1. CrAsSe(001) slab in P2<sub>1</sub>3, 12.1-Å-thick slab: HSE06 theoretical band-gap energy 0.9 eV
2. RbNaMgO<sub>2</sub>, (001) thin film, thickness ≈ 9 Å, indices referred to the ordered cell, K substituted for the outermost Rb: HSE06 theoretical band-gap energy 3.0 eV
3. RhAg<sub>8</sub>(100) slab in I4/mmm, 8.5-Å-thick slab: r²SCAN theoretical band-gap energy 0.0 eV
4. BaSiSe<sub>3</sub>(001) slab in C2/m, 21.3-Å-thick slab: rev-vdW-DF2 theoretical band-gap energy 2.2 eV
5. VMo<sub>2</sub> in C2/m: HSE06 theoretical band-gap energy 0.0 eV
6. InGa<sub>4</sub>AsSb<sub>4</sub>(11-20) slab in R3m, 8.6-Å-thick slab: LDA theoretical band-gap energy 0.7 eV
7. Pt<sub>7</sub>Ag<sub>4</sub>(001) slab in C2/m, 6.7-Å-thick slab: PBEsol theoretical band-gap energy 0.0 eV
8. Sc6GeTe5 in C2/m: HSEsol theoretical band-gap energy 0.0 eV